First-principles data

MnTi4Zr in C2/m, #12
functional: DFT-PBEsol
average volume per atom: 16.3 Å3/atom

Ag2CdGeSTe3 in Cm, #8
functional: MACE-MPA-0 (machine-learned potential)
average volume per atom: 30.7 Å3/atom

fergusonite LuNbO4 in C2/c, #15
functional: DFT (r2SCAN)
average volume per atom: 11.9 Å3/atom

Ba3EuO10Ti4 in I4/mmm, #139
functional: DFT-PBEsol
average volume per atom: 13.7 Å3/atom